DFT results

Within r2SCAN+rVV10, CdSnSbP (I212121, no. 24) is found to have a Sb a-axis RMS displacement at 298 K of 0.116 Å, an RMS atomic displacement (Sb, b axis, 298 K) of 0.117 Å, a square root of the c-axis mean-square displacement (MSD) of Sb at 298 K of 0.110 Å, a P a-axis RMS displacement at 298 K of 0.110 Å, an RMS atomic displacement (P, b axis, 298 K) of 0.108 Å and a square root of the c-axis mean-square displacement (MSD) of P at 298 K of 0.117 Å.
CrGeOS (P1, no. 1) was studied in DFT (r2SCAN), where its net magnetization equals 0.0 μB/atom.
Within HSE06 + spin-orbit coupling, CaAgSeF (P4/nmm, no. 129) is found to have a thermopower S (undoped, T = 900 K) of -566 uV/K.
Within r2SCAN+rVV10, CaSn5Te6 (C2/m, no. 12) is found to have an rms atomic displacement of calcium per Cartesian direction at 298 K of 0.122 Å, an rms atomic displacement of tin per Cartesian direction at 298 K of 0.148 Å and an rms atomic displacement of tellurium per Cartesian direction at 298 K of 0.116 Å.